SCAN run on Pt6GeSi2 (Cmmm, no. 65) (remark: doubtful: it includes the strain energy of another functional's geometry) finished: enthalpy of formation = -0.8 eV atom⁻¹
DFT (PBEsol) run on NiGaPb2O6 (R3, no. 146) finished: density of states N(E) averaged over approximately E_F ± 0.2 eV = 0.323 states/eV per atom, spin polarization near the Fermi level = 4.12 %, maximum site-projected spin moment = 1.485 Bohr magnetons
r2SCAN+D3(BJ) run on Al2GaS3 (C2/m, no. 12) finished: computed minimum direct energy gap = 2.283 eV
MACE-MPA-0 (machine-learned potential) run on Ba2MgCd4Al3 (P-4m2, no. 115) finished: softest optical mode frequency at q = 0 (negative if unstable) = 48.04 cm⁻¹
hybrid DFT (HSE06) run on Sr2PdAuIn4 (Amm2, no. 38) finished: enthalpy of formation = -0.6 eV atom⁻¹
LAK run on Ru4Ni (Immm) (remark: doubtful: it includes the strain energy of another functional's geometry) finished: enthalpy of formation = 0.1 eV atom⁻¹
BEEF-vdW run on FePd4In5 (P4/mmm, no. 123) finished: V/N = 18 Å³ per atom
DFT (r2SCAN) run on Co2IrNi3Ga2 (P-4m2, no. 115), -0.75% biaxial strain parallel to (001) finished: relative change in the (001) interplanar spacing = 1.022 %
ωB97X run on krypton (P63/mmc, no. 194), +2% uniaxial deformation along [1-100] finished: computed minimum direct energy gap = 12.91 eV [experiment: unstrained Kr (solid, Fm-3m): band gap = 11.7 eV (20 K, optical absorption)]
DFT (r2SCAN) run on ordered Cd0.5Hg0.5S0.75Se0.25 (Pm, no. 6) finished: CBM effective mass = 0.05 m0
DFT (PBEsol) run on InScBi (P4/nmm, no. 129) finished: density of states N(E) averaged over approximately E_F ± 0.2 eV = 0.894 states/eV per atom
TASK run on Sr2BiI (R-3m, no. 166) finished: computed E_g = 2.3 eV
MS1 run on Pt2Si3 (P63/mmc, no. 194) finished: density of states N(E) averaged over approximately E_F ± 0.2 eV = 0.272 states/eV per atom
PET-OMat-S (machine-learned potential) run on K2CrSe2 (Ibam, no. 72) (remark: not the ground state) finished: incompressibility = 22 GPa
DFT (PBEsol) run on delafossite AgInO2 (R-3m), -3% biaxial strain in the (11-20) plane, other dimensions held (remark: doubtful) finished: directional harmonic mean hole mass ⟨1/m_h*⟩⁻¹ = 0.691 m0
MGGAC run on Ir21B6Sn2 (Fm-3m, no. 225) finished: density of states N(E) averaged over approximately E_F ± 0.4 eV = 0.616 states/eV per atom